{"compound": "m-hafnium dioxide", "system": "Zr–Sc defect pair (Zr_{Hf}–Sc_{Hf}), charge 0, spin 1/2, about C1 symmetry, nucleus: O with 2 Hf at 2.02 to 2.11 Å and 1 Sc at 2.06 Å, 2.77 Å from the atom with the most spin", "method": "DFT-HSE06", "¹⁷O isotropic hyperfine coupling constant [MHz]": -6.34, "A_dip(¹⁷O) (A∥ = A_iso + 2A_dip) [MHz]": -6.02, "¹⁷O quadrupole coupling constant [MHz]": 0.70, "EFG asymmetry parameter η": 0.50, "∫(ρ↑ − ρ↓) dV over the atom's Voronoi cell [electrons]": 0.034, "site-projected net spin of s character (PAW sphere) [electrons]": 0.001}
{"compound": "theta-Al2O3", "space_group": "C2/m", "system": "Ga on Al's site next to a vacancy of O, charge +1, spin 1/2, on the Al site with 4 O at a mean 1.77 Å and the O site with 3 Al at a mean 1.83 Å, about Cs symmetry, nucleus: O with 2 Al at 1.75 to 1.87 Å and 1 Ga at 1.83 Å, 1.83 Å from the atom with the most spin, mean of 2 alike", "method": "r²SCAN on HSE06 geometries", "remark": "this charge is never the stable one; in a test radical the isotropic part was over 25% off the all-electron value", "¹⁷O isotropic hyperfine coupling constant [MHz]": -38.0, "A_dip(¹⁷O) (A∥ = A_iso + 2A_dip) [MHz]": -11.7}